Crystal, Case, Functional, Remark, Equilibrium length of the product's new Ge-F bond [Å], Equilibrium length of the product's new Ge-H bond [Å]
Si0.5Ge0.5(100)(2×1) with two F per dimer (one on each atom), "etch step (*Ge)(*Si)GeF2 + HF(g) → (*Si)GeF3 + *GeH (HF breaking the Ge-Ge back bond; once the site has reacted with 1 F2), at the Ge that loses its 2.43 Å bond, starting from F at 1.72 and 1.78 Å, Si at 2.40 Å and Ge at 2.43 Å, 1.22 nm² surface cell", r2SCAN+rVV10, one random arrangement of the alloy, 1.71, 1.54